crystal  symmetry  case  method  remark  result
hexagonal pentatitanium trisilicide  P63/mcm, hexagonal  Ga_Si  optB86b-vdW on r2SCAN geometries  not checked against measurements  defect formation energy of dissolved Ga, chemical potentials fixed by bulk Ga and bulk Si 0.87 eV
monoclinic HfO2  P21/c  Nb on Hf's site next to interstitial H, charge -1, C1 symmetry, local vibrational mode: the 2nd highest of 3  HSE06 at r2SCAN's lattice  -  harmonic wavenumber ν̃ 1256 1/cm